Calculated properties

formula  symmetry  case  method  result  measured
SnGeS3  Pnma  -  rev-vdW-DF2  computed VBM–CBM gap 0.72 eV  SnGeS3 (monoclinic): band gap 2.23 eV
LaTaCuSi  #63  -  r2SCAN meta-GGA  total magnetic moment per atom 0.00 μB/atom  -
Tl$_{2}$MoO$_{6}$  #14  -  r2SCAN meta-GGA  enthalpy of formation -1.36 eV per atom  -
Ba$_{3}$Fe$_{4}$Zn$_{2}$As$_{4}$P$_{2}$  #139  -  r2SCAN meta-GGA  max. atomic moment 2.77 μ_B; J$_{s}$ 0.00 T; absolute spin polarisation at the Fermi level 0.00 %; energy by which FM order is favored over the best competing order -346 meV per magnetic atom  -
Ti3Mn2N  R32  (02-21) surface  r2SCAN meta-GGA  surface energy γ 2.20 J m-2  -
YPt$_{4}$In  #65  -  r2SCAN meta-GGA  volume per atom 18.9 Å³/atom  -
Ni$_{2}$Al$_{3}$Si  #129  -  r2SCAN meta-GGA  crystal density 4.36 g cm⁻³; cohesive energy E$_{c}$ 4.59 eV per atom; DOS at the Fermi level 0.354 per eV per atom  -
WFe7C  I-4m2  (103) surface  r2SCAN meta-GGA  surface energy γ 2.58 J m-2  -